Computed values

crystal & system & method & net Bader charge on the adsorbate [e] & work function change on adsorption [eV] \\
\hline
ZrCp(NMe2)3 adsorbed on bare Rh(111) & coverage 1.01 per nm², intact & r2SCAN+rVV10 & 0.21 & -1.95 \\